{"compound": "gaseous FCO⁻", "system": "singlet, much stretched, anion of: fluoroformyl radical", "method": "ωB97X-D3(BJ)", "energy of zero-point vibrations [eV]": 0.165}
{"compound": "gaseous AlHI", "system": "name: hydridoiodoaluminium", "method": "ωB97X-D3(BJ)", "energy of zero-point vibrations [eV]": 0.171}
{"compound": "gaseous Se(vinyl)Cl", "system": "name: chloro(vinyl)selenium", "method": "ωB97X-D3(BJ)", "energy of zero-point vibrations [eV]": 1.200, "lowest harmonic vibrational wavenumber [cm^-1]": 134, "ω_max (harmonic) [cm^-1]": 3270}
{"compound": "gaseous IrCp(chd)⁺", "system": "doublet, cation of: (1,3-cyclohexadiene)(cyclopentadienyl)iridium", "method": "ωB97X-D3(BJ)", "energy of zero-point vibrations [eV]": 5.789}
{"compound": "gaseous InCl2(NiPr2)", "system": "name: dichloro(diisopropylamido)indium", "method": "ωB97X-D3(BJ)", "energy of zero-point vibrations [eV]": 5.391}
{"compound": "gaseous PH(OMe)⁻", "system": "singlet, anion of: hydrido(methoxo)phosphorus", "method": "ωB97X-D3(BJ)", "energy of zero-point vibrations [eV]": 1.331, "lowest harmonic vibrational wavenumber [cm^-1]": 188, "ω_max (harmonic) [cm^-1]": 3019}
{"compound": "gaseous TiH4⁻", "system": "doublet, anion of: titanium tetrahydride", "method": "ωB97X-D3(BJ)", "energy of zero-point vibrations [eV]": 0.503, "lowest harmonic vibrational wavenumber [cm^-1]": 271, "ω_max (harmonic) [cm^-1]": 1558}
{"compound": "gaseous CrO2(OH)2", "system": "name: dihydroxodioxochromium", "method": "ωB97X-D3(BJ)", "energy of zero-point vibrations [eV]": 0.960, "lowest harmonic vibrational wavenumber [cm^-1]": 234, "ω_max (harmonic) [cm^-1]": 3855}
{"compound": "gaseous SiMe3(OtBu)⁺", "system": "doublet, cation of: (tert-butoxy)trimethylsilane", "method": "ωB97X-D3(BJ)", "energy of zero-point vibrations [eV]": 6.438}
{"compound": "gaseous NbOCl2⁻", "system": "triplet, anion of: dichlorooxoniobium", "method": "ωB97X-D3(BJ)", "remark": "a ground state's spin is unsure", "energy of zero-point vibrations [eV]": 0.124}
{"compound": "gaseous Al(OAc)⁺", "system": "doublet, cation of: (acetato)aluminium", "method": "ωB97X-D3(BJ)", "energy of zero-point vibrations [eV]": 1.417, "lowest harmonic vibrational wavenumber [cm^-1]": 32, "ω_max (harmonic) [cm^-1]": 3212}
{"compound": "gaseous SnF4(OMe2)", "system": "name: (dimethyl ether)tetrafluorotin", "method": "ωB97X-D3(BJ)", "energy of zero-point vibrations [eV]": 2.490}
{"compound": "gaseous TeCl3", "system": "name: tellurium trichloride", "method": "ωB97X-D3(BJ)", "energy of zero-point vibrations [eV]": 0.087}
{"compound": "gaseous B(NMe3)⁺", "system": "singlet, cation of: (trimethylamine)boron", "method": "ωB97X-D3(BJ)", "energy of zero-point vibrations [eV]": 3.384}
{"compound": "gaseous ReO2Cl3⁺", "system": "doublet, cation of: trichlorodioxorhenium", "method": "ωB97X-D3(BJ)", "energy of zero-point vibrations [eV]": 0.306, "lowest harmonic vibrational wavenumber [cm^-1]": 42, "ω_max (harmonic) [cm^-1]": 1144}
{"compound": "gaseous SiClBr2I", "system": "name: dibromochloroiodosilane", "method": "ωB97X-D3(BJ)", "energy of zero-point vibrations [eV]": 0.155, "lowest harmonic vibrational wavenumber [cm^-1]": 86, "ω_max (harmonic) [cm^-1]": 601}
{"compound": "gaseous RhCp(SMe2)", "system": "name: (cyclopentadienyl)(dimethyl sulfide)rhodium", "method": "ωB97X-D3(BJ)", "remark": "a ground state's spin is unsure", "energy of zero-point vibrations [eV]": 4.407}
{"compound": "gaseous BFI", "system": "name: fluoroiodoboron", "method": "ωB97X-D3(BJ)", "energy of zero-point vibrations [eV]": 0.136}
{"compound": "gaseous SeH(NMe2)⁺", "system": "doublet, cation of: (dimethylamido)hydridoselenium", "method": "ωB97X-D3(BJ)", "energy of zero-point vibrations [eV]": 2.467}
{"compound": "gaseous AlMe(NMe2)2⁻", "system": "doublet, anion of: bis(dimethylamido)(methyl)aluminium", "method": "ωB97X-D3(BJ)", "remark": "the ion is at best metastable", "energy of zero-point vibrations [eV]": 5.382}
{"compound": "gaseous Ni(dmamp)⁻", "system": "triplet, anion of: (1-dimethylamino-2-methyl-2-propoxo)nickel", "method": "ωB97X-D3(BJ)", "remark": "a ground state's spin is unsure", "energy of zero-point vibrations [eV]": 5.429}
{"compound": "gaseous PtO(OH)", "system": "name: hydroxooxoplatinum", "method": "ωB97X-D3(BJ)", "energy of zero-point vibrations [eV]": 0.420}
{"compound": "gaseous AlH2Cl⁻", "system": "doublet, anion of: chlorodihydridoaluminium", "method": "ωB97X-D3(BJ)", "energy of zero-point vibrations [eV]": 0.354}
{"compound": "gaseous SiH2F(NsBu2)⁺", "system": "doublet, cation of: (di-sec-butylamino)fluorosilane", "method": "ωB97X-D3(BJ)", "energy of zero-point vibrations [eV]": 7.479}